r2SCAN run on GaAs3O9 (space group Cc) finished: shear modulus = 37 GPa, Young's modulus = 90 GPa